Compound & Space group & Theory & Result \\
\hline
SrRhZnSi2 & I-4m2 & r2SCAN & electric field gradient (EFG) V$_{zz}$ at zinc nuclei 0.10 ×10²¹ V/m²; Zn-site field-gradient asymmetry parameter 0.00; magnitude of the Zn quadrupole coupling constant 0.304 MHz; highest NQR transition frequency for Zn 0.091 MHz; electric field gradient (EFG) V$_{zz}$ at silicon nuclei 2.11 ×10²¹ V/m²; Si-site field-gradient asymmetry parameter 0.83 \\
ordered Mg$_{0.5}$Zn$_{0.5}$WN$_{2}$ & #164 & r²SCAN+SOC & spin splitting ΔE$_{VB}$ 0.00 meV; linear-in-k valence-band spin-splitting parameter 0.00 eV Å; spin-orbit-induced spin splitting in the conduction band 0.00 meV; linear spin-splitting coefficient of the conduction band 0.00 eV Å \\